Calculations on the (11-26) surface of Ga2Se3 (R-3m) with r²SCAN+rVV10 (remark: perhaps lowered by a distortion) yield a γ_surf of 0.23 J m-2.

Calculations on the (0001) surface of Zr5CSb3 (P63/mcm) with r²SCAN yield a γ_surf of 1.30 J m-2.

With r²SCAN, we obtain for the orthorhombic Pd5BaP3 (112) surface (Cmcm, orthorhombic) a γ_surf of 0.95 J m-2.

With r²SCAN+rVV10, we obtain for the tetragonal MoSc2 (001) surface (P4/nmm, tetragonal) a γ_surf of 1.11 J m-2.

Calculations on the orthorhombic Mn2TaB4 (112) surface (Immm, orthorhombic) with r²SCAN yield a γ_surf of 2.44 J m-2.

Calculations on the cubic In4AsP3 (310) surface (P-43m, cubic) with r²SCAN yield a γ_surf of 0.83 J m-2.

Calculations on the (001) surface of Zn4TeSe3 (I-42m) with r²SCAN yield a γ_surf of 0.54 J m-2.

With r²SCAN, we obtain for the tetragonal Ni2Fe5 (110) surface (I4/mmm, tetragonal) a γ_surf of 2.36 J m-2.

With r²SCAN+rVV10, we obtain for the monoclinic SnCdCu2SeS3 (001) surface (Cm, monoclinic) a γ_surf of 0.46 J m-2.

Calculations on the monoclinic Bi4Zn2Sr3 (20-1) surface (C2/m, monoclinic) with r²SCAN+rVV10 yield a γ_surf of 0.53 J m-2.

Calculations on the monoclinic NdBr2Cl (20-1) surface (Pm, monoclinic) with r²SCAN+rVV10 yield a γ_surf of 0.27 J m-2.

Calculations on the triclinic Fe13Si2 (221) surface (P-1, triclinic) with r²SCAN yield a γ_surf of 2.36 J m-2.